First-principles data

1. Sr8P5F (I-4): r2SCAN + SOC undoped conductivity over relaxation time (900 K) 0.0012 ×10¹⁸ per Ω m s
2. RbBi(SCN)4 (P21212): r2SCAN mean on site force constant (Rb) 17 N/m, mean on site force constant (Bi) 125 N/m, mean on site force constant (C) 736 N/m, mean on site force constant (N) 558 N/m, mean on site force constant (S) 232 N/m
3. SnAg2BaSe4 (I222), T/K = 300: r2SCAN+rVV10 lattice thermal conductivity within one 100 nm grain (a) 0.58 W/(m K), lattice thermal conductivity within one 100 nm grain (b) 0.40 W/(m K), lattice thermal conductivity within one 100 nm grain (c) 0.37 W/(m K)
4. Ga5Gd3O12 garnet: r2SCAN mean on site force constant (Gd) 219 N/m, mean on site force constant (Ga) 324 N/m, mean on site force constant (O) 216 N/m
5. TiMn2O6 (P-31m): HSE06 electronic permittivity 7.55, refractive index 2.75, birefringence 0.147, reflectance below the gap 0.218, electronic polarisability 14.0 Å³ per formula unit
6. NiMnP2O7 (C2): r2SCAN+U and HSE06 (remark: signs depend on the cell's orientation) piezoelectric strain coefficient (d14) 5.6 pC/N, piezoelectric strain coefficient (d16) 28.7 pC/N, piezoelectric strain coefficient (d21) -0.6 pC/N, piezoelectric strain coefficient (d22) 0.0 pC/N, piezoelectric strain coefficient (d23) -0.5 pC/N, piezoelectric strain coefficient (d25) 1.5 pC/N
7. Y3Co4Ge13 (Pm-3n): r2SCAN (remark: has imaginary modes; without LO-TO splitting) highest zone-center phonon frequency 277 cm⁻¹
8. Nb2O3 (C2/c), at 600 K: r2SCAN (remark: metallic, and in good metals electrons carry most of the heat; by r2SCAN, their part is 11 W/(m K) at 300 K; the lattice part leaves out scattering by electrons, so may be too high) lattice thermal conductivity (a) 10 W/(m K), lattice thermal conductivity (b) 11 W/(m K), lattice thermal conductivity (c) 9.9 W/(m K)